Simulation summary

Hf2AuC [R-3m] was studied in DFT-r2SCAN, where its closest Hf–C contact distance equals 2.29 Å and its closest Hf–Au contact distance equals 2.93 Å. WPd5Cu4 [P4/mmm] was studied in DFT-r2SCAN, where its closest Pd–Cu contact distance equals 2.59 Å and its closest W–Pd contact distance equals 2.74 Å. ScY3C2 [C2/m, #12] was studied in r2SCAN+rVV10, where its closest Sc–C contact distance equals 2.30 Å and its closest Y–C contact distance equals 2.43 Å. Within DFT-r2SCAN, CrSmS3 [Pnma, #62] is found to have a closest Cr–S contact distance of 2.37 Å and a closest Sm–S contact distance of 2.91 Å. WMo3 [Immm] was studied in DFT-r2SCAN, where its NN Mo–Mo separation equals 2.73 Å and its closest W–Mo contact distance equals 2.73 Å. Ti4Au2Ga5 [P2/m] was studied in DFT-r2SCAN, where its closest Au–Ga contact distance equals 2.58 Å, its NN Ga–Ga separation equals 2.67 Å and its closest Ti–Ga contact distance equals 2.75 Å. KRb2AsO4 [I-42m, #121] was studied in DFT-r2SCAN, where its closest As–O contact distance equals 1.70 Å, its closest Rb–O contact distance equals 2.75 Å and its closest K–O contact distance equals 2.86 Å. Sn4AuPd3Ba2 [P-4m2, #115] was studied in DFT-r2SCAN, where its closest Pd–Sn contact distance equals 2.74 Å, its closest Au–Sn contact distance equals 2.75 Å and its closest Ba–Pd contact distance equals 3.60 Å. BaAl2Sn2 [Pnma] was studied in DFT-r2SCAN, where its closest Al–Sn contact distance equals 2.70 Å and its closest Ba–Sn contact distance equals 3.55 Å. ReLiF6 [R-3, #148] was studied in DFT-r2SCAN, where its closest Re–F contact distance equals 1.89 Å and its closest Li–F contact distance equals 2.01 Å. Cs5AsSe4F2 [Amm2, #38] was studied in r2SCAN+rVV10, where its closest As–Se contact distance equals 2.31 Å and its closest Cs–F contact distance equals 2.82 Å. Na2SrAg2Sb2 [R-3m] was studied in r2SCAN+rVV10, where its closest Ag–Sb contact distance equals 2.78 Å, its closest Na–Ag contact distance equals 3.19 Å and its closest Sr–Sb contact distance equals 3.50 Å. RbEuS2O8 [C2/c, #15] was studied in DFT-r2SCAN, where its closest S–O contact distance equals 1.48 Å, its closest Eu–O contact distance equals 2.41 Å and its closest Rb–O contact distance equals 3.02 Å. Pt3Sr2GeSi4 [P-4m2, #115] was studied in DFT-r2SCAN, where its closest Pt–Si contact distance equals 2.44 Å, its closest Ge–Si contact distance equals 2.55 Å and its closest Sr–Si contact distance equals 3.27 Å. Within DFT-r2SCAN, K2OsCdH6 [P-3m1] is found to have a closest Os–H contact distance of 1.72 Å, a closest Cd–H contact distance of 2.27 Å and a closest K–H contact distance of 2.71 Å. Mn2CaAs2 [I4/mmm, #139] was studied in DFT-r2SCAN, where its closest Mn–As contact distance equals 2.52 Å and its closest Ca–As contact distance equals 3.28 Å.